Calculated properties

the NNbO$_3$Zr(100) surface (P2$_1$, monoclinic) (10.0 Å film) was studied in r2SCAN, where its ionization potential equals 7.21 eV.
the Cs$_2$H$_4$Pd(100) surface (P4$_2$/mnm, tetragonal) (9.2 Å film) was studied in r2SCAN, where its ionization potential equals 4.24 eV.
A (1 0 0)-oriented surface of MgTl2SiTe4 (I-42m, #121) (t_film = 16.7 Å) was studied in r2SCAN, where its ionization potential equals 5.71 eV.
the F$_6$PdRb$_2$(111) surface (Fm-3m, cubic) (4.9 Å film) was studied in BEEF-vdW, where its ionization potential equals 7.15 eV.
Within HISS+SOC, the (11-20) surface of BaTlAs (P3m1) (6.9 Å film) is found to have an ionization potential of 3.55 eV.
Within PBEsol, the ordered InP$_{0.25}$As$_{0.75}$(110) surface (Pmn2$_1$, orthorhombic) (8.3 Å film) is found to have an ionization potential of 4.92 eV.
Within r2SCAN, the FrH$_2$Na(100) surface (P4/nmm, tetragonal) (4.5 Å film) is found to have an ionization potential of 3.96 eV.
the La$_2$MgO$_4$(110) surface (Cmce, orthorhombic) (12.5 Å film) was studied in PBEsol, where its ionization potential equals 4.74 eV.
Neutral tin on the titanium site (next to 4 S and 2 Se) in a sheet of S$_3$SeSnTi (36-atom cell) was studied in r2SCAN+rVV10 (remark: doubtful), where its ionization potential equals 6.32 eV.
Within HISS, the (11-20) surface of KMnSbI6 (P312) (15.1 Å film) is found to have an ionization potential of 7.00 eV.
The (100) surface of Ga4AlN3P2 (C2) (15.4 Å film) was studied in vdW-DF3-opt2, where its ionization potential equals 5.60 eV.
Within GAM, a (100) film of RbMgAgTe2 (about 9 Å thick) is found to have an ionization potential of 4.05 eV.
The (10-10) surface of LiGaPb2O6 (P-31m) (18.7 Å film) was studied in PBEsol, where its ionization potential equals 6.39 eV.
Within PBEsol, the Au$_2$PRbSe$_4$(010) surface (I222, orthorhombic) (12.0 Å film) is found to have an ionization potential of 4.89 eV.
Within r2SCAN, the ordered Si$_{0.5}$Ge$_{0.5}$(001) surface (P4$_1$22, tetragonal) (6.9 Å film, hydrogen-capped) is found to have an ionization potential of 5.52 eV.
the CeCs$_2$I$_6$(111) surface (Fm-3m, cubic) (20.3 Å film) was studied in HSE06, where its ionization potential equals 6.35 eV.
Within r2SCAN, the (10-10) surface of CdHgS2 (R-3m) (5.9 Å film) is found to have an ionization potential of 4.60 eV.
The (11-20) surface of CdZn3S4 (R3m) (5.8 Å film) was studied in PBEsol, where its ionization potential equals 6.08 eV.
the aluminum selenide(110) surface (Imm2, orthorhombic) (10.9 Å film) was studied in HSE06, where its ionization potential equals 6.92 eV.
Within HSE06, the double perovskite SFRO(100) surface (I4/m, tetragonal) (11.0 Å film) (remark: doubtful: this k-mesh is coarse for a metal) is found to have an ionization potential of 4.41 eV.
the Br$_2$Ca$_3$O$_4$Si(010) surface (P-1, triclinic) (14.6 Å film) was studied in r2SCAN+rVV10, where its ionization potential equals 6.19 eV.
Within HSE12s, the AlGa$_2$In$_2$Sb$_5$(100) surface (I-4m2, tetragonal) (8.9 Å film) is found to have an ionization potential of 4.97 eV.
the PbS$_5$Sr$_4$(110) surface (I4/m, tetragonal) (13.3 Å film) was studied in BLYP, where its ionization potential equals 3.47 eV.
Within HSE06, the Br$_5$Cs$_2$Ni(100) surface (I4mm, tetragonal) (18.8 Å film) is found to have an ionization potential of 6.79 eV.
A 2D sheet of InS$_3$Sc (P2$_1$/m, monoclinic) (2 layers) was studied in vdW-DF2, where its ionization potential equals 6.75 eV.
Within PBEsol, the (11-20) surface of Mg2Zn3SSe4 (R3m) (4.0 Å film) is found to have an ionization potential of 5.89 eV.
The (100) surface of Cs2PbF2Cl2 (I4/mmm) (4.9 Å film) was studied in r2SCAN, where its ionization potential equals 5.80 eV.
the ordered AlP$_{0.4}$Sb$_{0.6}$(100) surface (Imm2, orthorhombic) (4.2 Å film) was studied in PBEsol, where its ionization potential equals 5.51 eV.
the chalcopyrite BCuSe$_2$(110) surface (I-42d, tetragonal) (9.3 Å film) was studied in TASK, where its ionization potential equals 5.07 eV.
Within HSE12, a 2D sheet of GaInSe$_3$ (P2$_1$/m, monoclinic) (3 layers) (remark: doubtful) is found to have an ionization potential of 6.26 eV.
A (110) thin film of calcium stannate (about 12 Å thick (on the ordered crystal's own axes), with Sr for the outermost Ca) was studied in HSE06 (remark: doubtful: the cells may differ in a second way, such as a distortion that only some of them made, so their differences needn't come from the stated change), where its ionization potential equals 6.21 eV.
the arsenopyrite-type AsFeSe(100) surface (10.7 Å film) was studied in r2SCAN+rVV10, where its ionization potential equals 5.11 eV.